Computed values

Formula & Symmetry & System & Theory & Result \\
\hline
scheelite-type BaMoO$_4$ & I4$_1$/a, No. 88 & -1.5% (001) biaxial strain & DFT (PBEsol) & strain energy per atom 2.533 meV/atom; ⟨σ$_∥$⟩ (tension positive) -1.683 GPa \\
LiScAlBiO6 & R3 & +3% uniaxial strain along [1-100], other dimensions held & PET-OMat-S (machine-learned potential) & strain energy per atom 6.828 meV/atom; stress along the uniaxial loading direction (positive for tension) 6.239 GPa \\
ordered Hg$_{0.25}$Zn$_{0.75}$Se$_{0.5}$Te$_{0.5}$ & R3m, No. 160 & +2% [1$\bar{1}$00] uniaxial strain & DFT (PBEsol) & strain energy per atom 1.704 meV/atom; stress along the uniaxial loading direction (positive for tension) 1.080 GPa \\
SrMg$_4$Sc & F$\bar{4}$3m, No. 216 & +2.4% strain along the [110] axis, no transverse cell relaxation & PET-OMat-S (machine-learned potential) & strain energy per atom 2.501 meV/atom; stress along the uniaxial loading direction (positive for tension) 1.224 GPa \\
ordered Mg$_{0.5}$Zn$_{0.5}$O & R$\bar{3}$m, No. 166 & shear strain of +3.6% between the [0001] and [11$\bar{2}$0] directions & mBEEF & strain energy per atom 3.443 meV/atom; shearing stress (τ) 3.178 GPa \\
Ga$_3$AlNAs$_3$ & Pm, No. 6 & -0.5% (001) biaxial strain & GFN1-xTB (tight binding) & strain energy per atom 0.404 meV/atom; ⟨σ$_∥$⟩ (tension positive) -0.643 GPa \\
RbTlIn$_2$Cl$_4$ & P2/m, No. 10 & +1.2% (010) biaxial strain & DFT-LDA & strain energy per atom 0.886 meV/atom; ⟨σ$_∥$⟩ (tension positive) 0.390 GPa \\
MgCdZn3S5 & R3m & -1% uniaxial strain along [1-100] & r2SCAN meta-GGA & strain energy per atom 0.492 meV/atom; stress along the uniaxial loading direction (positive for tension) -0.737 GPa \\
tetragonal SiS2 & I-42d & +1.6% biaxial strain in the (110) plane, other dimensions held & DFT (PBEsol) & strain energy per atom 2.146 meV/atom; ⟨σ$_∥$⟩ (tension positive) 1.062 GPa \\
ordered Mg$_{0.75}$Zn$_{0.25}$O & Cmmm, No. 65 & -1% (001) biaxial strain & DFT (PBEsol) & strain energy per atom 2.371 meV/atom; ⟨σ$_∥$⟩ (tension positive) -3.774 GPa \\
CdLa3O & Pm-3m & +2% uniaxial strain along [110] & r2SCAN meta-GGA & strain energy per atom 2.992 meV/atom; stress along the uniaxial loading direction (positive for tension) 1.799 GPa \\
NbO & Pm-3m & +1% uniaxial strain along [111] & PET-MAD-S 1.6 (machine-learned potential) & strain energy per atom 0.908 meV/atom; stress along the uniaxial loading direction (positive for tension) 2.240 GPa \\